{"compound": "N-doped amorphous Ga-Zn-O (one N_O, Ga:Zn = 2:1)", "system": "in place of an O atom that had three Ga neighbors at 1.85, 1.90 and 1.90 Å, Fermi level at the bottom of the conduction band, with 1/2 N₂ and 1/2 O₂ as references", "method": "DD-PBE0", "remark": "a learned potential made the glass; not checked against measurements, and a related check on crystals missed; a single hole may be bound too weakly; one site in one model", "energy of formation for charge state 0 [eV]": 4.46}
{"compound": "SiCl2CH2CHCH2 adsorbed on Si-terminated IrSi(011) (axes b < a < c)", "method": "RPBE//rev-vdW-DF2", "remark": "the same calculation in rev-vdW-DF2 missed its lab check; some starts fell apart, so it may be short-lived", "formation energy referenced to gas-phase CH₄, SiH₄, HCl and H₂ [eV]": 0.89}
{"compound": "further H atom added to Ru(0001) with an existing H coverage of 13.8 atoms nm⁻²", "system": "periodic surface cell of 1.02 square nanometres", "method": "r2SCAN+rVV10//rev-vdW-DF2", "remark": "the same calculation in rev-vdW-DF2 missed its lab check on clean surfaces", "formation energy E_f with respect to gaseous H₂ [eV]": -0.60, "ΔE_ads relative to the clean surface (positive = weaker adsorption) [eV]": 0.13}
{"compound": "COH(ads) on Ir(111)", "method": "optB88-vdW//rev-vdW-DF2", "remark": "the same calculation in rev-vdW-DF2 missed its lab check", "reaction energy to form it from the gases CH₄, H₂O and H₂ [eV]": 0.83}
{"compound": "molecular N₂ trapped interstitially in an amorphous In/Ga/Zn oxide, In:Ga:Zn = 2:1:1", "system": "at a site beside a void where it rests at charge 0 as an N2 molecule, with N bonded to In at 2.53 Å, and N bonded to Zn at 2.36 Å, In at 2.61 Å, Fermi level at the conduction band minimum, against N2 gas", "method": "HISS", "remark": "a learned potential made the glass; not checked against measurements; without dispersion; one site in one model", "energy of formation for charge state 0 [eV]": 1.56}
{"compound": "a-In-Ga-Zn-O (In:Ga:Zn = 3:1:2) containing an F_i defect", "system": "fluoride site in the -1 state, F–cation distances 2.22 Å (Ga), 2.28 Å (In), 2.44 Å (In), E_F at the CB edge, vs. ½F₂", "method": "DFT-HSE06", "remark": "a learned potential made the glass; not checked against measurements; one site in one model; includes a lasting rearrangement of the glass", "energy of formation for charge state -1 [eV]": -3.22}
{"compound": "a-In-Ga-Zn-O (In:Ga:Zn = 1:1:2) containing an F_i defect", "system": "fluoride site in the -1 state, F–cation distances 2.01 Å (Zn) and 2.16 Å (In), E_F at the CB edge, ref. ½F₂", "method": "HISS", "remark": "a learned potential made the glass; not checked against measurements; one site in one model", "energy of formation for charge state -1 [eV]": -4.19}
{"compound": "interstitial H near the interface of SiO₂ on Si₀.₅Ge₀.₅(001) strained to Si", "system": "2.1 Å into the Si0.5Ge0.5 from interface 1, bonded to 2 Si at charge +1, bonded to 1 Si at charge -1, Fermi level at the VBM of Si0.5Ge0.5, against H2 molecules", "method": "DFT-HSE06", "remark": "one site in one model; includes a wider rearrangement of the stack; not checked against measurements", "formation energy for a defect charge of 0 [eV]": 1.48}